Calculations on an O atom (bonded to 1 Ga and 2 Zn; 2.62 Å from the defect) at interstitial H (charge -1; as H on metal; nearest metals Zn at 1.7 Å, In at 2.0 Å, Ga at 2.9 Å, Zn at 2.9 Å and Zn at 3.2 Å) in amorphous indium gallium zinc oxide with an atomic ratio of In:Ga:Zn = 3:1:2 with r2SCAN (remark: not checked against measurements; a learned potential made the glass; usually not the lowest form at this charge; without the cell's charged background, about 0.2 eV higher per unit of positive charge; with the core hole its sign may differ) yield an initial-state oxygen 1s core-electron binding energy minus its mean value in the film without defects of 0.13 eV and an initial-state O 1s core-level binding energy shift relative to the same atom in the defect-free structure of 0.01 eV.
Calculations on the reaction Hf(NEtMe)4 → Hf(NEtMe)3* + NEtMe* (Hf(NEtMe)4 = tetrakis(ethylmethylamido)hafnium) at a full inhibitor layer of butanal (bound by butanal → C4H7O* + ½ H2; 4.0 per nm²) on bare W(110) (1.48 nm² cell) with rev-vdW-DF2//r2SCAN+rVV10 (remark: not checked against measurements; from a constrained structure, not a true saddle; the inhibitors move aside, over an unknown barrier) yield a TS energy relative to separated reactants of 3.77 eV, an E$_a$ from the adsorbed state of 4.34 eV and a change in transition-state energy on inhibition, inhibited minus uninhibited, most favourable site on each surface of 6.47 eV.
Calculations on the reaction Al(C2H5)2(hfac)* → Al(C2H5)2* + hfac* on Al-terminated θ-CuAl2(001) (hfac: hexafluoroacetylacetonate) with rev-vdW-DF2 (remark: this method puts whole depositions too far uphill; the surface itself rearranges) yield a reaction energy with each species adsorbed separately of 0.25 eV.
With r2SCAN+rVV10, we obtain for the reaction Ta-N + HF → Ta-F + H-N of one molecule with one Ta-N bond in Ta$_3$N$_5$ glass (for one 2.11 Å Ta–N bond chosen for its low-energy transition state, attacked Ta coordinated by 7 N, leaving N by 3 Ta, Ta–N–Ta angles 91° and 138° to that bond) (remark: a learned potential made the glass; the molecule splits at another bond first; the attacked bond doesn't fully break) a calculated Γ–Γ gap of the periodic cell in the product configuration of 1.61 eV.
Calculations on HCOOH* dissociation to HCOO* and H* on the PhEt-covered Ru(0001) surface (1.3 PhEt/nm²) (1.59 nm² cell, PhEt: ethylbenzene) with r2SCAN+rVV10//rev-vdW-DF2 (remark: the same calculation in rev-vdW-DF2 missed its lab check on clean surfaces' barriers; any barrier to entering the layer is left out) yield a transition-state energy relative to the gas-phase reactant of -0.68 eV.
With PBE0-D3(BJ)//ωB97X-D3(BJ), we obtain for the gas-phase electron-impact dissociative ionization SiHBrI$_2$ + e⁻ → I⁺ + SiHBrI + 2e⁻ (remark: not checked against measurements) a thermochemical reaction threshold ΔE(0 K) of 13.34 eV.
With transition-state theory on optB88-vdW//r2SCAN+rVV10, we obtain for the reaction O-H* + Ru(C6H6)(chd) → O-Ru(C6H6)(chd·H)* (Ru(C6H6)(chd) = (benzene)(1,3-cyclohexadiene)ruthenium) on a-Al$_2$O$_3$ with an OH site density of 7.2 sites/nm² (1.11 nm² supercell, gas pressure 10 Pa) (remark: r2SCAN+rVV10 missed its lab check on sticking probabilities; a lower path may exist; includes a surface proton's move; one patch of a glass that a learned potential made; other bonds change too; the slab has a lower form) a k$_B$ T² d ln k/dT for the reaction from the adsorbed state at 250 °C of 0.84 eV, a log k (base 10, k in s⁻¹) for the surface reaction from the adsorbed state at 250 °C of 3.1 and a log₁₀ of the forward reaction rate per surface site (s⁻¹) at 250 °C, back reaction ignored of -0.7.
With harmonic transition-state theory on RPBE//rev-vdW-DF2, we obtain for SiClF$_3$* → SiClF$_2$* + F* on the Si-terminated TaSi$_2$(10$\bar{1}$2) surface (remark: the saddle is mainly another motion than the bond's breaking; the reactant is unbound in this method, so this means little) a log10 of the forward rate constant in s⁻¹ at 200 °C of 1.2, a log10 of the forward rate constant in s⁻¹ at 300 °C of 3.1 and a log10 of the forward rate constant in s⁻¹ at 400 °C of 4.4.